Computed values

Calculations on Cl substituting for S in an isolated 2H-MoS2 monolayer biaxially stretched by 2% with rev-vdW-DF2 (remark: a carrier spreads over the cell; a lower bound, as the guest's own compounds aren't counted; not checked against measurements) yield a neutral dopant formation energy in Mo-rich conditions with Cl2(g) as the Cl reference of -0.32 eV and a neutral dopant formation energy in S-rich conditions with Cl2(g) as the Cl reference of 1.00 eV.
Calculations on an adatom of Ti on free-standing monolayer WS2 (2H) under 4% biaxial tension with HSE06 hybrid DFT (remark: not checked against measurements) yield an E_f^0 referenced to hcp titanium of 1.92 eV.
Calculations on a V_Mo substitution paired with a neighbouring Te vacancy in unsupported monolayer 2H-MoTe2 with rev-vdW-DF2 (remark: a lower bound, as the guest's own compounds aren't counted; not checked against measurements) yield a ΔEf, neutral charge state, Mo-rich, V supplied by bcc V of 2.55 eV and a ΔEf, neutral charge state, Te-rich, V supplied by bcc V of 2.28 eV.
With HSE06 hybrid DFT, we obtain for substitutional defect Zr_Mo in an unsupported 2H-MoSe2 sheet one monolayer thick (remark: not checked against measurements) a formation enthalpy of the neutral defect with respect to hcp Zr and bcc Mo of -0.61 eV.